monoclinic O5TeTi (P2_1/c) was studied in HSE06 hybrid DFT, where its theoretical minimum direct band gap equals 3.79 eV.

Within r2SCAN meta-GGA, a (100)-oriented surface of monoclinic aluminum sulfide (Al2S3) (C2/m) is found to have a γ_surf of 0.22 J/m2.